First-principles data

Within HSE12, a two-dimensional (2D) nanosheet of Hf₃S₅Te [P31m, #157] (1 layer) is found to have an electron affinity χ of 4.71 eV.

Within PBEsol, the (001) facet of In₂ZrCl₆ [C2/m, #12] (11.5 Å film) is found to have an electron affinity χ of 4.21 eV.

The (11-20) facet of GeHfO₃ [R3m, #160] (11.5 Å film) was studied in EV93, where its electron affinity χ equals 2.53 eV.

Within HSE06, the (010) facet of LaCrSe₃ [Pnma, #62] (7.9 Å film) is found to have an electron affinity χ of 4.32 eV.

A two-dimensional (2D) nanosheet of Ge₂SeTe [Pmc2₁, #26] (2 layers) was studied in HSE06 (remark: doubtful: the cells may differ in a second way, such as a distortion that only some of them made, so their differences needn't come from the stated change), where its electron affinity χ equals 3.54 eV.

A (110)-oriented film of HgZnS₂ (about 8 Å thick (on the ordered crystal's own axes), with Te for the outermost S) was studied in LDA, where its electron affinity χ equals 3.99 eV.

The (100) facet of LaCN₂F [Cmcm, #63] (7.7 Å film) was studied in optPBE-vdW, where its electron affinity χ equals 2.21 eV.

Within PBEsol, the (100) facet of Cs₂RuO₂Cl₄ [I4/mmm, #139] (10.9 Å film) is found to have an electron affinity χ of 5.20 eV.

The (100) facet of Mg₂HfO₄ [C2/m, #12] (21.1 Å film) was studied in HISS+SOC, where its electron affinity χ equals 1.61 eV.

The (11-20) facet of wurtzite AlP (11.6 Å film) was studied in LDA, where its electron affinity χ equals 4.09 eV.

Within LDA, the (100) surface of In2AlNAs2 [I-4m2] (5.9 Å film) is found to have an electron affinity χ of 4.80 eV.

The (100) facet of SrIn₂I₄ [C2/m, #12] (12.2 Å film) was studied in PBEsol, where its electron affinity χ equals 3.26 eV.

Within HSE06, the (001) facet of In₂GaAlSe₆ [C2/c, #15] (5.3 Å film) is found to have an electron affinity χ of 3.74 eV.

The (110) facet of Ca₂AgN [Cmcm, #63] (10.4 Å film) was studied in r2SCAN, where its electron affinity χ equals 2.47 eV.

The (11-20) facet of InAl₃PAs₃ [P3m1, #156] (4.0 Å film) was studied in HSE06, where its electron affinity χ equals 3.46 eV.

Within BEEF-vdW, a two-dimensional (2D) nanosheet of NiBi₂F₈ is found to have an electron affinity χ of 6.38 eV.

The (100) facet of Na₃TaS₄ [I-42m, #121] (15.4 Å film) was studied in PBEsol, where its electron affinity χ equals 3.61 eV.

A (10-10)-oriented film of Rb₂AgRhCl₆ (about 12 Å thick (on the ordered crystal's own axes), with K for the outermost Rb) was studied in HSE06, where its electron affinity χ equals 3.16 eV.

Within PBEsol, the (11-20) surface of CdZn3Se3Te [P3m1] (10.3 Å film) is found to have an electron affinity χ of 3.92 eV.

The (110) surface of Ti2RuNiSb2 [I-42d] (6.3 Å film) was studied in HSE06, where its electron affinity χ equals 3.86 eV.

The (11-20) facet of BaGaGeH [P3m1, #156] (4.3 Å film) was studied in PBEsol, where its electron affinity χ equals 3.11 eV.

Within PBEsol, the (010) surface of Ag2HgSiSeTe3 [Cm] (8.8 Å film) is found to have an electron affinity χ of 4.22 eV.

The (100) facet of Cs₂PtF₄Cl₂ [I4/mmm, #139] (7.0 Å film) was studied in HSE12, where its electron affinity χ equals 3.81 eV.

The (010) surface of Mg2CdTe3 [Cc] (20.5 Å film) was studied in r2SCAN+D3(BJ)-ATM, where its electron affinity χ equals 3.43 eV.

The (110) facet of MnCoO₄ [Imma, #74] (6.0 Å film) was studied in HISS (remark: doubtful: this k-mesh is coarse for a metal), where its electron affinity χ equals 5.60 eV.

The (100) facet of Cd₃Hg₂S₃Se₂ [C2, #5] (4.7 Å film) was studied in LDA, where its electron affinity χ equals 3.98 eV.

The (001) facet of Li₂O [P4₂/mnm, #136] (18.4 Å film) was studied in r2SCAN, where its electron affinity χ equals 1.41 eV.

Within HSE06, the (100) facet of PtGeS [Pca2₁, #29] (11.7 Å film) is found to have an electron affinity χ of 4.72 eV.

Within PBEsol, the (001) facet of RbO₃ [P2₁/c, #14] (11.2 Å film) is found to have an electron affinity χ of 3.35 eV.

Within rVV10, a two-dimensional (2D) nanosheet of InNbO₃ [R-3, #148] (1 layer) is found to have an electron affinity χ of 3.13 eV.

Within r2SCAN+D4, a two-dimensional (2D) nanosheet of Ca₂SCl₂ [R-3m, #166] (1 layer) is found to have an electron affinity χ of 3.16 eV.

Within PBEsol, the (100) facet of In₂AlN₃ [I-4m2, #119] (5.1 Å film) is found to have an electron affinity χ of 4.67 eV.